Calculated properties

Hf4Cu4Ge2Si2BiSb3 (Fmm2) / DFT-HSE06 (remark: doubtful: it includes the strain energy of another functional's geometry) / ΔH_mix relative to Hf2Cu2GeSiSb2 (P-4m2) and Hf2Cu2GeSiBi2 (P-4m2): 2.164 meV per atom
Hf4Cu4Ge2Si2Bi3Sb (Fmm2) / LDA+SOC (remark: doubtful: it includes the strain energy of another functional's geometry) / ΔH_mix relative to Hf2Cu2GeSiSb2 (P-4m2) and Hf2Cu2GeSiBi2 (P-4m2): 1.871 meV per atom